First-principles data

Calculations on Ba2LiCuAs2 (Amm2) (2 + 2 superlattice) with DFT-r2SCAN yield an average distance from Li to its 4 nearest neighbors of 2.450 Å.